Simulation summary

When WIr₃ in Pmmn, no. 59 is calculated with r2SCAN, the mean atoms-in-molecules (AIM) charge on W is 1.33 e and the mean atoms-in-molecules (AIM) charge on Ir is -0.44 e.
When Mg₂Sb in P4/nmm, no. 129 is calculated with r2SCAN, the mean atoms-in-molecules (AIM) charge on Mg is 1.40 e and the mean atoms-in-molecules (AIM) charge on Sb is -2.81 e.